{"formula": "SbVSe4", "case": "2D sheet, uniaxially strained in-plane by -1.6%, normal to a shortest lattice vector", "xc": "PBEsol", "remark": "doubtful", "spin polarization near the Fermi level [%]": 22.86}
{"formula": "BaCaVO4", "sg": "I4mm", "case": "(100) in-plane biaxial strain of -3%", "xc": "PBEsol", "spin polarization near the Fermi level [%]": 82.50, "largest atomic spin magnetic moment [Bohr magnetons]": 0.687, "mean in-plane normal stress in the tension-positive convention [GPa]": -7.979}
{"formula": "SrCaRu2O6", "sg": "I-42m", "case": "(001) in-plane biaxial strain of -0.8%", "xc": "r2SCAN", "spin polarization near the Fermi level [%]": -94.76, "largest atomic spin magnetic moment [Bohr magnetons]": 1.428, "ΔE vs. the undeformed cell [meV/atom]": 1.762, "mean in-plane normal stress in the tension-positive convention [GPa]": -2.670}
{"formula": "Cs2NaCoF6", "sg": "Fm-3m", "case": "-1.5% uniaxial strain along [111]", "xc": "PBEsol", "spin polarization near the Fermi level [%]": -100, "largest atomic spin magnetic moment [Bohr magnetons]": 3.085, "ΔE vs. the undeformed cell [meV/atom]": 0.670, "uniaxial stress σ (positive in tension) [GPa]": -0.925}
{"formula": "VSSe", "case": "2D sheet", "xc": "r2SCAN", "spin polarization near the Fermi level [%]": 80.70}
{"formula": "La2MnAlO6", "sg": "P4/mmm", "case": "at 8 GPa", "xc": "PBEsol", "remark": "doubtful", "spin polarization near the Fermi level [%]": -57.27}
{"formula": "VReTe4", "sg": "P-6m2", "case": "at 3 GPa", "xc": "optB86b-vdW", "spin polarization near the Fermi level [%]": -33.78, "largest atomic spin magnetic moment [Bohr magnetons]": 0.625}
{"formula": "Pt4GeV", "sg": "P-6m2", "xc": "LAK", "spin polarization near the Fermi level [%]": 47.51, "largest atomic spin magnetic moment [Bohr magnetons]": 1.575}